Calculated properties

Nb$_{4}$Rh$_{4}$Sn$_{3}$Sb in P-43m, in the Nb$_{4}$Rh$_{4}$Bi$_{3}$Sb lattice / DFT (r2SCAN) (remark: doubtful: two programs disagree under PBEsol) / DOS near E$_{F}$ (about ±0.4 eV) 0.966 states/eV per atom
HfCu$_{3}$Se$_{2}$S$_{2}$ in Cmm2 / DFT (PBEsol) / DOS near E$_{F}$ (about ±0.4 eV) 0.670 states/eV per atom / polycrystalline shear modulus in the Voigt-Reuss-Hill approximation 18.19 GPa / aggregate Young's modulus Y (VRH) 46.80 GPa / highest Γ-point phonon frequency of the simulation cell 374.3 1/cm / excess enthalpy over a mechanical mixture of P-43m HfCu$_{3}$S$_{4}$ and P-43m HfCu$_{3}$Se$_{4}$ -4.879 meV per atom / Poisson's ratio (Voigt–Reuss–Hill average) 0.286